HSE06 run on SnS2, isolated sheet finished: valence band maximum below the vacuum level = 7.36 eV
r2SCAN run on ZrSSe, sheet (remark: doubtful) finished: valence band maximum below the vacuum level = 6.04 eV
HSE06@PBE run on Bi2SeTe2, isolated sheet, bilayer, parallel stacking, Te over Se (remark: doubtful) finished: valence band maximum below the vacuum level = 6.01 eV
PBE+D3(BJ) run on WSSe, sheet (remark: doubtful) finished: valence band maximum below the vacuum level = 5.03 eV
HSE06 run on WSTe, isolated sheet (remark: doubtful) finished: valence band maximum below the vacuum level = 4.73 eV
r2SCAN+rVV10+SOC run on WS2, isolated sheet, two monolayers stacked with a 180° twist, sulfur above sulfur finished: valence band maximum below the vacuum level = 5.68 eV
rSCAN run on MoS2, isolated sheet finished: valence band maximum below the vacuum level = 6.17 eV
HSE06@PBE run on MoSe2, isolated sheet, bilayer, 180° twist, Se above a hollow site finished: valence band maximum below the vacuum level = 5.23 eV
HSE06 run on PtSe2, isolated sheet finished: valence band maximum below the vacuum level = 6.13 eV
LDA run on GaSe, isolated sheet, two monolayers stacked with a 180° twist, selenium above selenium finished: valence band maximum below the vacuum level = 5.81 eV
PBE+D3(BJ) run on SnZnSe2, sheet, two layers, parallel, Se over Zn (remark: doubtful) finished: valence band maximum below the vacuum level = 6.13 eV
MS2 run on NiClBr, sheet, two layers, turned 180°, Cl over Cl (remark: doubtful) finished: valence band maximum below the vacuum level = 6.10 eV
BLYP run on WSeTe, sheet, two layers, turned 180°, Te over Se (remark: doubtful) finished: valence band maximum below the vacuum level = 5.13 eV
PBE+D3(BJ) run on SiSSe, isolated sheet, bilayer, parallel stacking, Se over S (remark: doubtful) finished: valence band maximum below the vacuum level = 5.84 eV
PBE+D3(BJ) run on InS, isolated sheet, two monolayers stacked with a 180° twist, sulfur above sulfur finished: valence band maximum below the vacuum level = 6.18 eV
PBE+D3(BJ) run on BiInSeTe2, sheet, two layers, turned 180°, Te over In (remark: doubtful) finished: valence band maximum below the vacuum level = 5.43 eV